First-principles data

| compound | case | functional | remark | result |
|---|---|---|---|---|
| reaction Hf(NH3)CpCl* → Hf(NH2)CpCl* + H* on Hf/N-terminated HfN(100) | - | RPBE//rev-vdW-DF2 | the barrier may be too low, as DFT didn't follow the whole path | intrinsic activation energy of the surface step, from the adsorbed reactant 0.74 eV |
| surface reaction Ni(CH2CHCH2)2* → Ni(CH2CHCH2)(CH2CCH2)* + H* over Si-terminated NiSi2(111) with a preadsorbed H density of 7.8 per nm² | in-plane cell area 1.15 nm² | rev-vdW-DF2 | this method missed its lab check on clean surfaces' barriers; the layer rearranges into a higher form than its reference, and a lower one may exist; the barrier may be too low, as DFT didn't follow the whole path | intrinsic activation energy of the surface step, from the adsorbed reactant 1.45 eV; transition-state energy relative to the gas-phase reactant -0.15 eV; change in apparent activation energy relative to the clean surface, both measured from the gas phase 1.33 eV |
| decomposition of surface-bound CF3CO to surface-bound CCF3 and oxygen adatom on Ir(100) | - | r2SCAN+rVV10//rev-vdW-DF2 | the same calculation in rev-vdW-DF2 missed its lab check | intrinsic activation energy of the surface step, from the adsorbed reactant 0.69 eV |
| Rh(CH2CHCH2)(CO)2* → Rh(CO)2* + CH2CHCH2* on CH3-precovered (5.9 nm⁻²) Al/Rh-terminated RhAl(110) | in-plane cell area 1.01 nm² | r2SCAN+rVV10//rev-vdW-DF2 | the same calculation in rev-vdW-DF2 missed its lab check on clean surfaces' barriers; the barrier may be too high, as the path starts above the reactants' lowest state; the layer rearranges into a higher form than its reference, and a lower one may exist; the saddle is mainly another motion than the bond's breaking | intrinsic activation energy of the surface step, from the adsorbed reactant 1.94 eV; transition-state energy relative to the gas-phase reactant -0.73 eV; change in apparent activation energy relative to the clean surface, both measured from the gas phase 2.09 eV |
| H transfer from adsorbed CH2C(CH2)NH2 to the Ni/Si-terminated NiSi(010) surface (unit cell with b < a < c) to give CH2C(CH2)NH* and H* | - | optB88-vdW//rev-vdW-DF2 | the same calculation in rev-vdW-DF2 missed its lab check | intrinsic activation energy of the surface step, from the adsorbed reactant 0.88 eV |
| the reaction CCCHCHO* → CCCHCO* + H* on Rh(100) | - | rev-vdW-DF2 | this method missed its lab check | intrinsic activation energy of the surface step, from the adsorbed reactant 0.64 eV |
| CNH2(ads) → NH2(ads) + C(ads) on mixed-terminated (Si/Ti) Ti5Si3(0001) | - | r2SCAN+rVV10//rev-vdW-DF2 | the same calculation in rev-vdW-DF2 missed its lab check; run without spin, with rev-vdW-DF2's change with spin added; the program warned about an electronic state; a lower path, on which other bonds change too, may exist | intrinsic activation energy of the surface step, from the adsorbed reactant 1.27 eV |
| the reaction Al(CH3)2Cl* → Al(CH3)Cl* + CH3* on Al-terminated Al3Ta(110) precovered with 15.1 F per nm² | 1.4 nm² cell | r2SCAN+rVV10//rev-vdW-DF2 | the same calculation in rev-vdW-DF2 missed its lab check on clean surfaces' barriers; the surface itself rearranges; the layer rearranges into a lower form than its reference; the layer has a lower arrangement that the search missed; the saddle has no imaginary mode on a rigid slab; counts from the reactant's rearranged layer; the search may have missed a lower arrangement of the layer; may include a further rebuilding of the surface | intrinsic activation energy of the surface step, from the adsorbed reactant 1.90 eV |
| reaction Al(CH3CH(CH2)CH3)(Cp)* → Al(CH3CH(CH2)CH3)* + (Cp)* on Al/Cu-terminated η2-CuAl(001) (axes b < c < a) | - | RPBE//rev-vdW-DF2 | - | intrinsic activation energy of the surface step, from the adsorbed reactant 0.18 eV |
| reaction RuCp2* → Ru(Cp)* + (Cp)* on Ru(10-15) precovered with 11.8 H per nm² | in-plane cell area 1.69 nm² | r2SCAN+rVV10//rev-vdW-DF2 | the same calculation in rev-vdW-DF2 missed its lab check on clean surfaces' barriers; an adsorbate's ring lies on the surface, and has nearly left its metal | intrinsic activation energy of the surface step, from the adsorbed reactant 0.15 eV |
| SiClF2* → SiF2* + Cl* on Si-terminated ZrSi2(021) (c < a < b) | - | RPBE//rev-vdW-DF2 | - | intrinsic activation energy of the surface step, from the adsorbed reactant 0.69 eV |
| the reaction ScCp2Cl* → Sc(cyclo[CCHCHCHCH])CpCl* + H* on Al/Sc-terminated Al3Sc(111) precovered with 10.3 H per nm² | 2.03 nm² cell | r2SCAN+rVV10//rev-vdW-DF2 | the same calculation in rev-vdW-DF2 missed its lab check on clean surfaces' barriers | intrinsic activation energy of the surface step, from the adsorbed reactant 1.28 eV; change in apparent activation energy relative to the clean surface, both measured from the gas phase 0.95 eV |
| formation of AlI2* and I* from AlI3* on the Al/Co-terminated CoAl(110) slab with Cl preadsorbed at an areal density of 6.6 nm⁻² | in-plane cell area 0.91 nm² | rev-vdW-DF2 | this method missed its lab check on clean surfaces' barriers; the layer rearranges into a higher form than its reference, and a lower one may exist; the saddle has no imaginary mode on a rigid slab | intrinsic activation energy of the surface step, from the adsorbed reactant 0.86 eV |
| reaction cyclo[CH(SiCl2)CHCHCHCH]* → cyclo[CH(SiCl)CHCHCHCH]* + Cl* on Si-terminated HfSi(210) (axes b < c < a) | - | optB88-vdW//rev-vdW-DF2 | the same calculation in rev-vdW-DF2 missed its lab check | intrinsic activation energy of the surface step, from the adsorbed reactant 0.04 eV |
| SiCl4* → SiCl3* + Cl* step on PtSi(011) with Si termination, axes b < a < c, and 17.7 Pt per nm² preadsorbed | in-plane cell area 1.58 nm² | r2SCAN+rVV10//rev-vdW-DF2 | the same calculation in rev-vdW-DF2 missed its lab check on clean surfaces' barriers; the saddle is mainly another motion than the bond's breaking | intrinsic activation energy of the surface step, from the adsorbed reactant 0.25 eV; transition-state energy relative to the gas-phase reactant -0.58 eV |
| reaction Ti(CH3CH(CH3)O)2* → Ti(CH3CH(CH3)O)* + CH3CH(CH3)O* on Si/Ti-terminated C54-TiSi2(131) (axes a < b < c) | - | rev-vdW-DF2 | this method missed its lab check | intrinsic activation energy of the surface step, from the adsorbed reactant 1.59 eV |
| surface reaction Al(C2H5)3Cl* → Al(C2H5)2Cl* + C2H5* over Al-terminated D0_23-ZrAl3(110) | - | r2SCAN+rVV10//rev-vdW-DF2 | the same calculation in rev-vdW-DF2 missed its lab check | intrinsic activation energy of the surface step, from the adsorbed reactant 0.58 eV |
| SiH3Cl(ads) → SiH3(ads) + Cl(ads) on tetragonal WSi2(112) (Si termination, Cl precoverage 8.0 nm⁻²) | in-plane cell area 1.24 nm² | rev-vdW-DF2 | this method missed its lab check on clean surfaces' barriers; the surface itself rearranges; the layer has a lower arrangement that the search missed; may include a further rebuilding of the surface | intrinsic activation energy of the surface step, from the adsorbed reactant 2.08 eV |
| reaction Mo((CH3)3CN)2(NH2)* → Mo((CH3)3CN)(NH2)* + (CH3)3CN* on Mo/N-terminated β-Mo2N(001) | - | RPBE//rev-vdW-DF2 | the program warned about an electronic state; only an estimate, as no saddle converged | intrinsic activation energy of the surface step, from the adsorbed reactant 0.82 eV |
| the reaction MoF6* → MoF5* + F* on Si-terminated Mo5Si3(110) | - | RPBE//rev-vdW-DF2 | the saddle is mainly another motion than the bond's breaking; further bonds break past the saddle | intrinsic activation energy of the surface step, from the adsorbed reactant 0.59 eV; transition-state energy relative to the gas-phase reactant -0.20 eV |
| AlCl2* dissociating to AlCl* + Cl* on Al/Cu-terminated θ-CuAl2(101) | - | RPBE//rev-vdW-DF2 | - | intrinsic activation energy of the surface step, from the adsorbed reactant 0.30 eV |
| the reaction MoH2Cp2* → MoH2(cyclo[CCHCHCHCH])(Cp)* + H* on Mo(321) precovered with 6.6 CO per nm² | 1.67 nm² cell | RPBE//rev-vdW-DF2 | an adsorbate's ring lies on the surface, and has nearly left its metal; the barrier may be too low, as DFT didn't follow the whole path; DFT didn't follow the whole path | intrinsic activation energy of the surface step, from the adsorbed reactant 1.18 eV |
| decomposition of surface-bound CoH(PF3)4 to surface-bound Co(PF3)4 and hydrogen adatom on Co(0001) | - | RPBE//rev-vdW-DF2 | it probably has a faster way to split; the reactant is unbound in this method, so this means little | intrinsic activation energy of the surface step, from the adsorbed reactant 0.99 eV |
| SiH2I2* dissociation to SiHI2* + H* on the (10-12) face of Si-terminated NbSi2 carrying 7.8 CH3O per nm² | in-plane cell area 1.53 nm² | RPBE//rev-vdW-DF2 | the surface itself rearranges; it may split as it lands; the barrier may be too high, as the path starts above the reactants' lowest state; the layer rearranges into a higher form than its reference, and a lower one may exist; the barrier may be too low, as DFT didn't follow the whole path; the reactant is unbound in this method, so this means little | intrinsic activation energy of the surface step, from the adsorbed reactant 2.14 eV |